Calculated properties

Compound  Space group  Case  Theory  Calculated band gap E<sub>g</sub> [eV]  measured
tetragonal LiAg<sub>3</sub>I<sub>4</sub>  I-42m  +3% biaxial strain in the (001) plane  HISS+SOC  3.15  -
NbTiPd2Cu2Al2  P-4m2  -  HSE06 hybrid DFT  0.00  -
orthorhombic InAlB<sub>2</sub>P<sub>4</sub>  Pmm2  at 2.5 GPa  evGW0@PBEsol  0.91  -
tetragonal Al<sub>4</sub>La  I4/mmm  on the lattice of Mg4La  HSE06 hybrid DFT  0.00  -
Hf3ScTi4As4  I4mm  -  DFT-LDA  0.00  -
Zn<sub>2</sub>SiO<sub>4</sub>-III  Pnma  +4.5% shear strain between [001] and [010]  DD-RSH-CAM  7.07  unstrained Zn2SiO4 (willemite, R-3): band gap 5.4 eV
Ag2ZnGeSe4  I-4  -  HISS+SOC  1.60  -
trigonal BaInAlGe<sub>2</sub>  P3m1  -  HSE06 hybrid DFT  0.00  -